Calculated properties

We ran DFT-r2SCAN on orthorhombic MoPt2Si3 (Pmc2_1) and found that its distance from silicon to the furthest atom in its first coordination sphere is 2.730 Å.